hexagonal ordered Sc2CS0.5Se0.5 in P-6m2, #187, silicon atom occupying a carbon lattice site (SiC), 1 in 8
functional: BLYP
remark: doubtful: it includes the strain energy of another functional's geometry
energy of substitution: 1.89 eV